DFT results

Compound & Space group & Method & Atomic volume [Å^3/atom] \\
\hline
orthorhombic Zn4S3Te & Amm2 & HSE06 hybrid DFT & 22.1 \\
tetragonal HfIr2Si2 & I4/mmm & DFT-LDA & 15.0 \\